{"compound": "Y3Sc3AsSe5", "space_group": "Cm", "method": "PBEsol", "mean density of states in a window of roughly ±0.4 eV centred on E_F [states/eV per atom]": 0.492}
{"compound": "MoIrSi", "space_group": "Pnma", "method": "mBEEF", "mean density of states in a window of roughly ±0.4 eV centred on E_F [states/eV per atom]": 0.687}
{"compound": "Nb4Ti4Ru4Al3Ga", "space_group": "P-43m", "method": "PBEsol", "mean density of states in a window of roughly ±0.4 eV centred on E_F [states/eV per atom]": 1.025, "spin polarization around the Fermi energy [%]": 29.12, "maximum site-projected spin moment [Bohr magnetons]": 0.737}
{"compound": "CaGaSn", "space_group": "P6_3/mmc", "method": "BEEF-vdW", "remark": "doubtful", "mean density of states in a window of roughly ±0.4 eV centred on E_F [states/eV per atom]": 0.183}
{"compound": "VW3O8", "space_group": "Immm", "system": "-3.6% uniaxial strain along [001], other dimensions held", "method": "r2SCAN", "mean density of states in a window of roughly ±0.4 eV centred on E_F [states/eV per atom]": 0.322, "spin polarization around the Fermi energy [%]": -16.26, "maximum site-projected spin moment [Bohr magnetons]": 1.687, "strain energy [meV atom⁻¹]": 30.36, "tension-positive uniaxial stress [GPa]": -25.17}
{"compound": "LuCu2O4", "space_group": "I4_1/a", "system": "ε_[001] = +1%, uniaxial", "method": "r2SCAN", "mean density of states in a window of roughly ±0.4 eV centred on E_F [states/eV per atom]": 0.248, "spin polarization around the Fermi energy [%]": 88.15, "maximum site-projected spin moment [Bohr magnetons]": 0.319, "strain energy [meV atom⁻¹]": 0.993, "tension-positive uniaxial stress [GPa]": 3.349}
{"compound": "Ag8In2SnPbSb4", "space_group": "Cmmm", "method": "HSEsol", "remark": "doubtful", "mean density of states in a window of roughly ±0.4 eV centred on E_F [states/eV per atom]": 0.286}
{"compound": "PtPd15", "space_group": "P-6m2", "system": "on the lattice of PtAu15", "method": "LDA", "mean density of states in a window of roughly ±0.4 eV centred on E_F [states/eV per atom]": 2.224}
{"compound": "LaYIr2Zn", "space_group": "Pmmn", "system": "pressurized to 1.5 GPa", "method": "r2SCAN", "mean density of states in a window of roughly ±0.4 eV centred on E_F [states/eV per atom]": 0.522}
{"compound": "Ba3Nb2TiO9", "space_group": "P-3m1", "system": "at 20 GPa", "method": "r2SCAN", "mean density of states in a window of roughly ±0.4 eV centred on E_F [states/eV per atom]": 0.208}
{"compound": "Li5Ir6Al", "space_group": "Immm", "system": "fixed Mg5Ir6Al cell", "method": "HSE06", "mean density of states in a window of roughly ±0.4 eV centred on E_F [states/eV per atom]": 0.654}
{"compound": "MgZr2Pt9", "space_group": "P4/mmm", "method": "PBEsol", "mean density of states in a window of roughly ±0.4 eV centred on E_F [states/eV per atom]": 0.523}
{"compound": "W3ZrS6Te2", "space_group": "Imm2", "system": "+2% uniaxial strain along [001], other dimensions held", "method": "rVV10", "mean density of states in a window of roughly ±0.4 eV centred on E_F [states/eV per atom]": 0.441, "strain energy [meV atom⁻¹]": 3.976, "tension-positive uniaxial stress [GPa]": 2.930}
{"compound": "W2Fe3Sb", "space_group": "P6_3/mmc", "method": "LDA", "mean density of states in a window of roughly ±0.4 eV centred on E_F [states/eV per atom]": 1.243, "spin polarization around the Fermi energy [%]": -36.42, "maximum site-projected spin moment [Bohr magnetons]": 1.228}
{"compound": "AgGaSe2 (silver selenogallate)", "space_group": "Pmn2_1", "method": "PBEsol", "mean density of states in a window of roughly ±0.4 eV centred on E_F [states/eV per atom]": 0.089, "energy relative to the I-42d ordering [meV atom⁻¹]": 75.32}
{"compound": "Ni8B3C", "space_group": "P422", "system": "-1.2% equibiaxial strain in (110)", "method": "r2SCAN", "mean density of states in a window of roughly ±0.4 eV centred on E_F [states/eV per atom]": 0.597, "strain energy [meV atom⁻¹]": 3.538, "average in-plane stress (tensile positive) [GPa]": -5.690}
{"compound": "Pd8AgGe2", "space_group": "C2/m", "method": "r2SCAN", "mean density of states in a window of roughly ±0.4 eV centred on E_F [states/eV per atom]": 0.426}
{"compound": "BaSrCo4P8", "space_group": "P4/mmm", "method": "PBEsol", "mean density of states in a window of roughly ±0.4 eV centred on E_F [states/eV per atom]": 0.574}
{"compound": "Mn2Fe2PdNi3", "space_group": "C2/m", "method": "HSE06", "mean density of states in a window of roughly ±0.4 eV centred on E_F [states/eV per atom]": 0.345, "spin polarization around the Fermi energy [%]": -5.99, "maximum site-projected spin moment [Bohr magnetons]": 4.090}
{"compound": "LaIrSi", "space_group": "P2_13", "method": "revTPSS", "mean density of states in a window of roughly ±0.4 eV centred on E_F [states/eV per atom]": 0.402}
{"compound": "CuGaN2Se6", "space_group": "P-31c", "method": "LDA", "mean density of states in a window of roughly ±0.4 eV centred on E_F [states/eV per atom]": 0.320}
{"compound": "NbSnTeS2Se", "space_group": "Cm", "method": "LDA", "mean density of states in a window of roughly ±0.4 eV centred on E_F [states/eV per atom]": 0.415}
{"compound": "Pb3Nb2TiO9", "space_group": "P-3m1", "method": "r2SCAN+rVV10", "mean density of states in a window of roughly ±0.4 eV centred on E_F [states/eV per atom]": 0.304}
{"compound": "TiMo3As8", "space_group": "Pm", "method": "LDA", "mean density of states in a window of roughly ±0.4 eV centred on E_F [states/eV per atom]": 0.470}